First-principles data

the (100) tetragonal Al2Ga2Ce surface in I4/mmm, #139 (4.2 Å thick layer) was studied in DFT (PBEsol), where its calculated Eg equals 0.0 eV. Measurements on bulk Al2Ga2Ce (I4/mmm) find a band gap of 0 eV (a metal, no gap).